Calculated properties

At the DFT-r2SCAN level, Sr4HgTl3 (space group I4/mmm, #139) shows a closest Sr–Hg contact distance of 3.48 Å and a closest Sr–Tl contact distance of 3.48 Å.

According to DFT-r2SCAN, CsRbGa2As2O7 (space group Imm2, #44) has a VB1–VB2 splitting of 0.33 eV.

At the DFT-HSE06 level, 6H-perovskite Ba3SmRu2O9 (remark: 4f levels left out) shows a theoretical min. direct gap of 1.60 eV.

At the r2SCAN+rVV10 level, C6H5BKN3 (space group P-1, #2) shows a VB1–VB2 splitting of 0.00 eV.

According to DFT-r2SCAN, Ca2LaZn2Ga2 (space group R-3m, #166) has an imaginary part of the interband dielectric function at 3 eV of 7.2 and an imaginary part of the interband dielectric function at 5 eV of 7.3.

At the r2SCAN+U shifted to the HSE06 gap level, Li4CrF6 (space group P2_1/c, #14) shows a RI (long-wavelength limit) of 1.42, an ε_inf of 2.02, a refractive index at 589 nm of 1.43, a birefringence Δn at long wavelengths of 0.010, a birefringence at 589 nm of 0.010 and an Abbe number of 99.

At the DFT-HSE06 level, KHF2 (space group R-3m) shows a theoretical energy gap of 8.73 eV.

According to DFT-r2SCAN, Nb4Ge2C (space group Pbam) has an imaginary part of the interband dielectric function at 0.5 eV of 47, an imaginary part of the interband dielectric function at 0.75 eV of 33, an imaginary part of the interband dielectric function at 1 eV of 29, an imaginary part of the interband dielectric function at 1.25 eV of 27, an imaginary part of the interband dielectric function at 1.5 eV of 25 and an imaginary part of the interband dielectric function at 2 eV of 22.

At the DFT-r2SCAN level, Hf3Pd2Si3 (space group Cmcm, #63) shows a real part ε1 of the complex permittivity for 633 nm light of 3.7 and an imaginary part of the relative permittivity at 633 nm of 22.

According to DFT-r2SCAN, La3NiCu3 (space group Imm2, #44) has a L* (CIELAB colour) of 81, an a* (CIELAB colour) of 1, a yellowness (b*) of 6 and a chroma (C*ab) of 6.

According to DFT-r2SCAN, Rh7Ir4Pt (space group P-1, #2) has a Rh 4d PDOS at EF (states/eV/Rh atom) of 1.13, an Ir 5d PDOS at EF (states/eV/Ir atom) of 0.93 and a Pt 5d PDOS at EF (states/eV/Pt atom) of 0.73.

According to DFT-r2SCAN, Ni14ZnGa (space group Amm2, #38) has a n(Ni 3d) per atom summed over filled states of 8.8, an EF-referenced center of mass of the occupied Ni 3d partial DOS of -2.22 eV, a n(Zn 3d) per atom summed over filled states of 9.9, an EF-referenced center of mass of the occupied Zn 3d partial DOS of -7.71 eV, a n(Ga 4s) per atom summed over filled states of 1.3 and an EF-referenced center of mass of the occupied Ga 4s partial DOS of -8.01 eV.

At the r2SCAN+U+rVV10 level, Rb3MnCl5 (space group I4/mcm, #140) shows a basal-plane hole effective mass of 15 m₀ and a c-axis hole effective mass of 16 m₀.

According to r2SCAN+U+rVV10, Mn3Sb2O4I4 (space group Cmce, #64) has a Vzz at the Sb nucleus of -38.4 ×10²¹ V/m², an EFG asymmetry parameter η at the Sb site of 0.53, a Sb quadrupolar coupling constant CQ (absolute value) of 504 MHz and a Sb NQR frequency ν_NQR (highest line) of 144 MHz.

At the r2SCAN+U level, KCr(PO4)F (space group Pna2_1, #33) shows a shear modulus of elasticity of 57.4 GPa, an elastic modulus of 141 GPa, a Poisson's ratio of 0.23, a volumetric mass density of 3.20 g/cm3, a bulk modulus B of 86.8 GPa and a universal elastic anisotropy (AU) of 0.12.

According to DFT-r2SCAN, Rh2Be7 (space group Cmcm, #63) has a V/N of 8.9 Å³ per atom.